compound  theory  result
orthorhombic Ag2GeS3 (010)/hexagonal ZnO (0001)A heterostructure  r2SCAN+rVV10 with HSE06 band edges  hole barrier from Ag2GeS3 into ZnO 1.37 eV; electron barrier from ZnO into Ag2GeS3 0.466 eV
tetragonal TeO2 (101) on top of rhombohedral B (10-11)  r2SCAN+rVV10  W_sep 2.99 J m-2; shortest interatomic distance across the interface 1.45 Å; interfacial dipole -1.19 eV
hexagonal Co (0001) on top of fcc Pt (111)  r2SCAN+rVV10  W_sep 4.54 J m-2; shortest interatomic distance across the interface 2.44 Å; contact potential difference (CPD) -0.628 eV
cubic PbSe (100) on top of rhombohedral Sb2Te3 (0001), coincidence cell 2  r2SCAN+rVV10  W_sep 0.342 J m-2; shortest interatomic distance across the interface 3.49 Å; interfacial dipole -0.0429 eV
cubic MgAl2O4 (110)/orthorhombic NiFe2O4 (100) [spinel (110)] heterostructure  r2SCAN+rVV10 with HSE06 band edges  hole barrier from MgAl2O4 into NiFe2O4 -1.82 eV; electron barrier from NiFe2O4 into MgAl2O4 2.93 eV
Al0.125Ga0.875Sb/In0.125Al0.875As0.5625Sb0.4375 on GaSb(001)  HSE06 + SOC  electron barrier from Al0.125Ga0.875Sb into In0.125Al0.875As0.5625Sb0.4375 0.0759 eV; hole barrier from Al0.125Ga0.875Sb into In0.125Al0.875As0.5625Sb0.4375 0.533 eV; calculated bandgap of Al0.125Ga0.875Sb 0.716 eV; calculated bandgap of In0.125Al0.875As0.5625Sb0.4375 1.33 eV
orthorhombic Ag3PS4 (100) on top of monoclinic CuNbO3 (110)  r2SCAN+rVV10  W_sep 0.835 J m-2; shortest interatomic distance across the interface 2.13 Å; interfacial dipole -0.787 eV
MgI2 on In2Se3-tet  r2SCAN+rVV10 with HSE06 band edges  electron barrier from In2Se3-tet into MgI2 1.48 eV